DFT results

We ran r2SCAN meta-GGA on RuLaGe [Pnma] and found that its shear modulus is 43 GPa and its Young's modulus is 114 GPa.

We ran r2SCAN+D4 on 3R-WS2 [R3m] and found that its net moment is 0.00 μB/atom.

When Li3VO4 [Pnma] is calculated with r2SCAN+U, the shear modulus is 34 GPa and the Young's modulus is 87 GPa.

When wurtzite-derived Mg2PN3(1 0 0) surface is calculated with r2SCAN+rVV10 (remark: about 1.2 eV more on a face of like energy), the semilocal ionisation energy is 3.82 eV and the semilocal electron affinity is -0.47 eV.

When Ga2RhV(0 0 1) surface [P4/nmm] is calculated with the study of adsorption in HSE06 (starting from r2SCAN's structures), the adsorption energy of H by HSE06 is -0.38 eV.

When Fe2Zn4O7 [P21/m] is calculated with a learned potential, on slabs that it relaxed and DFT didn't, the mean surface energy of the equilibrium shape, from slabs that a learned potential relaxed and DFT didn't is 0.39 J/m², the share of the equilibrium shape on its main form of face, from slabs that a learned potential relaxed and DFT didn't is 27 %, the flatness of the equilibrium shape, from slabs that a learned potential relaxed and DFT didn't is 1.04, the elongation of the equilibrium shape, from slabs that a learned potential relaxed and DFT didn't is 2.49 and the sphericity of the equilibrium shape, from slabs that a learned potential relaxed and DFT didn't is 0.81.

When Ba2PdH4 [P21/c] is calculated with r2SCAN+rVV10, the shear modulus is 16 GPa and the Young's modulus is 41 GPa.

We ran GGA-PBEsol on Be2Pd3P [P4/mmm] and found that its calculated band gap is 0.00 eV.